First-principles data

[GFN1-xTB (tight binding)] Ru11Ni (#187): volume = 14 Å³ per atom
[MACE-MPA-0 (machine-learned potential)] TiHf2NbO8 (#3), uniaxial [010] strain of -1.5%: volume = 13 Å³ per atom